Computed values

CsSrBr3 [Pnma], (001) surface, 8.1 Å film / rSCAN / ionization potential (IP) 6.71 eV
SrSnS3 [Pnma], (010) surface, 7.7 Å film / LDA / ionization potential (IP) 5.71 eV
Si₆As₅P, 2D sheet / PBE (remark: doubtful) / ionization potential (IP) 5.44 eV
GaNbO4 [Cmmm], (010) surface, 10.0 Å film / HSE06@PBE / ionization potential (IP) 8.42 eV